Calculated properties

Mg2Sn2SbP3 (C2) by r²SCAN+rVV10 -> formation energy of the most stable exchange antisite pair 0.82 eV